Calculated properties

r²SCAN run on SnTl2Sr3 (131) in Cmmm (remark: on (131), N next to Sr, H to Sn) finished: r2SCAN energy of NH3 fragments coadsorbed on neighboring sites = -0.63 eV
r2SCAN+rVV10 run on Bi14Te13S8 in R3 finished: ρ = 7.28 g/cc, decomposition energy (negative if stable) = 2 meV atom⁻¹, E_coh = 3.00 eV atom⁻¹